Computed values

With r2SCAN+rVV10, we obtain for K2Mn2OS2 [I4/mmm] a density of 3.26 g/cm³, an energy above competing phases of 61 meV/atom and a cohesive energy of 3.99 eV/atom.
With r²SCAN, we obtain for Co5H [C2221] a density of 8.92 g/cm³, a cohesive energy of 4.28 eV/atom and a states at Fermi level of 0.641 per eV per atom.
With r2SCAN+rVV10, we obtain for Cs2FeCl6 [I4/mmm] a density of 3.50 g/cm³, an energy above competing phases of 37 meV/atom, a cohesive energy of 3.24 eV/atom and a states at Fermi level of 0.40 per eV per atom.
With GGA-PBE, we obtain for Na13Hg5 [P-3m1] a density of 4.20 g/cm³, an energy above competing phases of 25 meV/atom, a cohesive energy of 0.98 eV/atom and a states at Fermi level of 0.42 per eV per atom.
With r²SCAN, we obtain for LiCoSe [Pmma] a density of 5.15 g/cm³, a cohesive energy of 3.57 eV/atom and a states at Fermi level of 0.155 per eV per atom.
With r²SCAN, we obtain for KAgSe [P63/mmc] a density of 4.58 g/cm³, an energy above competing phases of -18 meV/atom and a cohesive energy of 2.90 eV/atom. As measured, KAgSe (PbFCl type, P4/nmm) has a density of 4.84 g/cm³ (X-ray density, X-ray diffraction).
With r²SCAN, we obtain for HfPdAl [P-62c] a density of 9.99 g/cm³, an energy above competing phases of -38 meV/atom, a cohesive energy of 5.45 eV/atom and a states at Fermi level of 0.41 per eV per atom.
Calculations on BaLaFeO4 [I4mm] with r2SCAN+U yield a density of 6.50 g/cm³.
With r2SCAN+rVV10, we obtain for Cu2MoSe4 [I-42m] a density of 5.51 g/cm³ and a cohesive energy of 3.98 eV/atom.
With r2SCAN+rVV10, we obtain for GdMg [P4/mmm] a density of 5.40 g/cm³, an energy above competing phases of -11 meV/atom, a cohesive energy of 3.14 eV/atom and a states at Fermi level of 0.72 per eV per atom. Experiment gives GdMg (CsCl type, Pm-3m) a density of 5.442 g/cm³ (powder, 302 K, X-ray diffraction).
Calculations on NaMnCrO4 [P4122] with r2SCAN+U yield a density of 4.22 g/cm³.
With r2SCAN+rVV10, we obtain for Rb2Pt2CrS4 [Fmmm] a density of 5.54 g/cm³, an energy above competing phases of 60 meV/atom and a cohesive energy of 4.26 eV/atom.
Calculations on FeGa3O6 [Cm] with r2SCAN+U yield a density of 5.60 g/cm³ and an energy above competing phases of 11 meV/atom.
Calculations on IrSiS [Pc] with r2SCAN+rVV10 yield a density of 8.91 g/cm³, an energy above competing phases of 34 meV/atom and a cohesive energy of 5.85 eV/atom.
With r²SCAN, we obtain for Y7As3 [P63mc] a density of 5.27 g/cm³, an energy above competing phases of 66 meV/atom, a cohesive energy of 4.77 eV/atom and a states at Fermi level of 0.61 per eV per atom.
Calculations on NaBF4 [I-4] with GGA-PBE yield a density of 1.36 g/cm³ and a cohesive energy of 4.92 eV/atom. In experiments on NaBF4 (Cmcm), the density is 2.47 g/cm³ (293.15 K).